Sr3Sn2N2 [P21/m, no. 11] by r²SCAN+rVV10 => formation energy -0.76 eV atom⁻¹
CaNi6Sn6 [Immm] by r2SCAN => bare conduction-electron plasma energy Ep 3.21 eV, lowest of the three principal unscreened plasma energies 2.54 eV, lowest plasmon energy 15.34 eV, solar absorptance of an opaque sample 46 %, T_vis of a 10 nm film 26 %, hyperbolic bandwidth 0.00 eV
BaSr2Zn2Si2 [R-3m, no. 166] by r²SCAN+rVV10 => bare conduction-electron plasma energy Ep 1.84 eV, lowest of the three principal unscreened plasma energies 1.52 eV, lowest plasmon energy 10.50 eV, solar absorptance of an opaque sample 58 %, T_vis of a 10 nm film 30 %, hyperbolic bandwidth 0.00 eV
Sr2Au3Al4Ge [P-4m2, no. 115] by r2SCAN => number of electrons in occupied 5d states per Au atom 9.6, barycentre of the filled part of the Au 5d band referenced to the Fermi energy -5.41 eV, number of electrons in occupied 3p states per Al atom 2.4, barycentre of the filled part of the Al 3p band referenced to the Fermi energy -3.09 eV, number of electrons in occupied 4s states per Ge atom 1.4, barycentre of the filled part of the Ge 4s band referenced to the Fermi energy -8.53 eV
Rb2Ac2HfS6 [C2/m, no. 12] by r²SCAN+rVV10 => avg. Bader charge (Rb) 0.82 e, avg. Bader charge (Ac) 2.06 e, avg. Bader charge (Hf) 2.29 e, avg. Bader charge (S) -1.34 e
HfNbMn2 [P4/mmm, no. 123] by r2SCAN => density of electronic states at εF 0.52 per eV per atom
VHSeS [R3m, no. 160] by HSE06 => calculated minimum direct band gap 2.41 eV, calculated Eg (with SOC) 1.38 eV
Ni4Nb2O9 [Pbcn] by r²SCAN+U => mh* (∥ b) 2.3 mₑ, mh* (∥ c) 11 mₑ, mh* along a 25 mₑ
LaCu2GaGe [P4/nmm, no. 129] by r2SCAN => plasma frequency ωp 4.93 eV, √⟨v_F²⟩ 6.54 ×10⁵ m/s, ρλ 14.4 ×10⁻¹⁶ Ω m², lowest plasma frequency ωp 4.30 eV, largest principal plasma frequency 5.22 eV, ρλ along the most favorable axis 12.8 ×10⁻¹⁶ Ω m²
Sc4BiS2 [Cmcm, no. 63] by r2SCAN => G-modulus 44.8 GPa, modulus of elasticity in tension 115 GPa, Poisson's coefficient ν 0.28, D_calc 5.15 g/cm3, hydrostatic bulk modulus 87.5 GPa, universal elastic anisotropy (AU) 0.57
Fr2NiCl4 [I4/mmm, no. 139] by r²SCAN+U+rVV10 => avg. Bader charge (Fr) 0.87 e, avg. Bader charge (Ni) 1.19 e, avg. Bader charge (Cl) -0.73 e
Ce3NbO7 [Cmcm, no. 63] by r²SCAN+U => net spin moment 0.00 μB per atom
Au3O2(CO3)2 [P21/c, no. 14] by HSE06 => largest sphere-integrated Au moment magnitude 0.26 μB
TbEr(PO4)2 [I-4m2] by r²SCAN shifted to the HSE06 gap (remark: 4f levels left out) => direct absorption edge (α = 1 μm⁻¹) 8.17 eV, calculated optical absorption onset relative to Eg 0.15 eV, direct absorption edge (α = 10 μm⁻¹) 8.35 eV, α_dir(589 nm) 0.00 per μm, photovoltaic efficiency limit of a 0.5 μm film from direct optical transitions 0.0 %
SrPtZn [Pnma, no. 62] by r2SCAN => 400–700 nm absorption cross section per volume of a sphere in water in the small-particle limit 20 μm²/μm³, 700–1350 nm absorption cross section per volume of a sphere in water in the small-particle limit 7.2 μm²/μm³
AuZnGa2 [P21/m, no. 11] by r2SCAN => elastic stiffness constant C46 7.5 GPa